Calculated properties

[LDA] GeBi2Se2Te2 [R3m]: E_f = -0.19 eV per atom
[r²SCAN+rVV10] WTiCSi [R3m] (remark: doubtful: it includes the strain energy of another functional's geometry): E_f = -0.35 eV per atom
[LDA] Pb2HfTiO6 [P4/mmm]: E_f = -2.77 eV per atom
[PBEsol] Li2BiNbO6 [R-3]: E_f = -1.92 eV per atom
[RPBE] Mg2Hg3Te5 [Imm2]: E_f = -0.56 eV per atom
[SevenNet-0 (machine-learned potential)] Pt3NbS4Se4 [P3m1] (remark: doubtful: it includes the strain energy of another functional's geometry): E_f = -0.42 eV per atom
[PET-OMAD-S (machine-learned potential)] bismuth monoselenide [P2_1/c] (remark: doubtful: it includes the strain energy of another functional's geometry): E_f = -0.19 eV per atom; vs lab value: BiSe (P-3m1): formation enthalpy -46.1 kJ/mol (298.15 K)
[PBEsol] TaWO4 [Pmmm]: E_f = -2.30 eV per atom
[revPBE] CdHgZnSe3 [Imm2]: E_f = -0.55 eV per atom
[r2SCAN] CoZn2O3 [Cm] (remark: doubtful: it includes the strain energy of another functional's geometry): E_f = -1.47 eV per atom
[MACE-MPA-0 (machine-learned potential)] IrCu2Al [P4/mmm]: E_f = -0.07 eV per atom
[r²SCAN+rVV10] H2TaNbO6 [R-3]: E_f = -2.16 eV per atom